Calculated properties

P on C's site in 3C-SiC (space group F-43m) (charge +1) was studied in HSE06, where its distance between P and its 4 nearest Si neighbours equals 2.13 Å and its P–Si bond-stretching force constant (4 nearest Si neighbours) equals 15.3 eV/Å².